| Crystal | Space group | System | Method | Remark | Result |
|---|---|---|---|---|---|
| FeCo₄Ni₂Pd | Pm | - | BEEF-vdW | - | density of states within about 0.4 eV of the Fermi level 1.057 states/eV per atom; spin polarisation near the Fermi level -71.43 %; largest spin moment on one atom 2.728 μB |
| Cu2C3S3 | P-1 | Be substituting for S (site 1 of 3), 1 in 12 | r²SCAN | - | density of states within about 0.4 eV of the Fermi level 0.166 states/eV per atom |
| V₂Cr₃ | I4/mmm | neutral Cr vacancy (14-fold site), supercell size: 25 atoms | r²SCAN | - | density of states within about 0.4 eV of the Fermi level 0.874 states/eV per atom |
| AgCuGa₄ | P4/mmm | Zn substituting for Ag, 1-in-4 replacement | HSE12 | - | density of states within about 0.4 eV of the Fermi level 0.237 states/eV per atom |
| ScFe₂Pt₉ | P4/mmm | - | HSE12 | not the ground state | density of states within about 0.4 eV of the Fermi level 0.268 states/eV per atom; spin polarisation near the Fermi level -18.35 %; largest spin moment on one atom 3.947 μB |
| WTiMo₂S₈ | Pmm2 | neutral Mo vacancy (site 1 of 2), supercell size: 24 atoms | HSE03 | - | density of states within about 0.4 eV of the Fermi level 0.441 states/eV per atom |
| L12 Ag₃In | - | Bi substituting for Ag, 1-in-24 replacement | vdW-DF2 | doubtful | density of states within about 0.4 eV of the Fermi level 0.362 states/eV per atom |
| NaReF₆ | Fm3̄m | Cr substituting for Re, 1-in-4 replacement | GGA-PBEsol | - | density of states within about 0.4 eV of the Fermi level 0.518 states/eV per atom; spin polarisation near the Fermi level 99.72 %; net spin moment of the cell 7 μB; largest spin moment on one atom 1.290 μB |
| CaMg₆Y₂ | P3̄1m | neutral Ca vacancy, supercell size: 54 atoms | OFR2 | - | density of states within about 0.4 eV of the Fermi level 0.857 states/eV per atom |
| Cu4Zn3 | R-3 | Ga substituting for Zn, 1 in 12 | WC | - | density of states within about 0.4 eV of the Fermi level 0.260 states/eV per atom |
| Sc₂SbBi | Pbcm | Se substituting for Bi, 1-in-8 replacement | r2SCAN+SOC | - | density of states within about 0.4 eV of the Fermi level 0.308 states/eV per atom |
| CaPdNi₂ | R3̄m | neutral Ni vacancy, supercell size: 36 atoms | r2SCAN+rVV10 | - | density of states within about 0.4 eV of the Fermi level 0.690 states/eV per atom; spin polarisation near the Fermi level -51.00 %; net spin moment of the cell 8.853 μB; largest spin moment on one atom 0.630 μB |
| MgY₂Rh₄P₃ | C222 | Sb substituting for P (8-fold site), 1-in-9 replacement | r2SCAN-L | - | density of states within about 0.4 eV of the Fermi level 0.470 states/eV per atom |
| Ca₂La₂Ir | P2/m | Pt substituting for Ir, 1-in-6 replacement | v2-sregTM | - | density of states within about 0.4 eV of the Fermi level 1.011 states/eV per atom |
| MgTiIrRh | F4̄3m | Fe substituting for Rh, 1-in-8 replacement | HISS | doubtful | density of states within about 0.4 eV of the Fermi level 0.211 states/eV per atom |
| MgPdGa | P6̄2m | - | r²SCAN | - | density of states within about 0.4 eV of the Fermi level 0.344 states/eV per atom |
| PtAg₃ | Pm3̄m | Cd substituting for Ag, 1-in-24 replacement | r2SCAN+SOC | doubtful: the k-mesh, or the interpolation on it, may be too coarse | density of states within about 0.4 eV of the Fermi level 0.287 states/eV per atom |
| AgRh₃Pt₅ | Fmm2 | - | HSE06 | - | density of states within about 0.4 eV of the Fermi level 1.053 states/eV per atom |
| Pd6CuAs | C2/m | Au substituting for Cu, 1 in 4 | GGA-PBEsol | - | density of states within about 0.4 eV of the Fermi level 0.795 states/eV per atom |
| Y2BiO2 | I4/mmm | Re substituting for Y, 1 in 10 | HSE06 | - | density of states within about 0.4 eV of the Fermi level 0.130 states/eV per atom; spin polarisation near the Fermi level -0.03 %; net spin moment of the cell 1.055 μB; largest spin moment on one atom 0.765 μB |
| YHf11In16 | Cmmm | - | MS-PBEl | - | density of states within about 0.4 eV of the Fermi level 0.641 states/eV per atom |
| ordered Mg₀.₈₇₅Zn₀.₁₂₅ | P6̄m2 | neutral Mg-on-Zn antisite defect, supercell size: 48 atoms | HSE06 | doubtful | density of states within about 0.4 eV of the Fermi level 0.284 states/eV per atom |
| BaNi₄O₈ | R3̄m | Br substituting for Ni (site 2 of 2), 1-in-8 replacement | r2SCAN+rVV10 | - | density of states within about 0.4 eV of the Fermi level 0.373 states/eV per atom; spin polarisation near the Fermi level 35.50 %; net spin moment of the cell 5.245 μB; largest spin moment on one atom 1.648 μB |
| Ba₂Nb₅O₉ | P4/mmm | N substituting for O (site 4 of 4), 1-in-18 replacement | BEEF-vdW | - | density of states within about 0.4 eV of the Fermi level 0.217 states/eV per atom |
| V₆MnIn | Pm3̄ | neutral In vacancy, supercell size: 32 atoms | vdW-DF-cx | - | density of states within about 0.4 eV of the Fermi level 1.227 states/eV per atom |
| TaW₆Mo | Cmmm | - | HSE06 | - | density of states within about 0.4 eV of the Fermi level 0.306 states/eV per atom |
| Sr2Pd4P3Sb | P-4m2 | - | GGA-PBEsol | - | density of states within about 0.4 eV of the Fermi level 0.478 states/eV per atom |
| PdAl₂ | Fm3̄m | Pb substituting for Al, 1-in-32 replacement | r²SCAN | doubtful | density of states within about 0.4 eV of the Fermi level 0.316 states/eV per atom |
| Ti₃Ni₃Ge₂Si | P6̄2m | neutral Si-on-Ni antisite defect, supercell size: 27 atoms | HSE06 | - | density of states within about 0.4 eV of the Fermi level 0.428 states/eV per atom |
| delta-Pd₂Al₃ | P3̄m1 | W substituting for Al (6-fold site), 5.56% W-doped | HISS | - | density of states within about 0.4 eV of the Fermi level 0.264 states/eV per atom |
| Y₂GaSi₂ | P4/mbm | neutral Si-on-Ga antisite defect, supercell size: 30 atoms | r²SCAN | - | density of states within about 0.4 eV of the Fermi level 0.348 states/eV per atom |
| Ba₂Au₃Si | Pmm2 | Ag substituting for Au (next to 2 Si), 1-in-12 replacement | HISS | - | density of states within about 0.4 eV of the Fermi level 0.437 states/eV per atom |